Computed values

crystal, space group, case, theory, remark, surface energy [J/m^2]
gamma-SnF₂ (001), -, 8.2 Å thick, GGA-PBEsol, -, 0.11
AlCu (101̄0), "R3̄m, #166", 4.0 Å thick, PET-OMat-S (machine-learned potential), -, 1.14
YAlN₂ (112̄0), "R3̄m, #166", 9.6 Å thick, BLYP, doubtful: it includes the strain energy of another functional's geometry, 1.02
wurtzite GaN (101̄0), "P6₃mc, #186", 8.3 Å thick, Tersoff (force field), -, 1.83